{"formula": "N diffusion along the coincidence interface of Rh(111) with Ta-terminated WC-type TaN(0001)", "case": "matched at 16:13 surface cells, rotated by 13.9°, TaN strained by 1.5% and 1.5%", "xc": "DFT (PBEsol)", "remark": "the same calculation in r2SCAN missed its lab check; an idealized interface", "activation energy including any defect formation (along [-101]) [eV]": 2.13, "activation energy including any defect formation (along [1-21]) [eV]": 2.13, "activation energy in the easiest direction minus the bulk's [eV]": 0.74, "activation energy in the easiest direction minus the bulk's, plus the segregation energy [eV]": -1.37}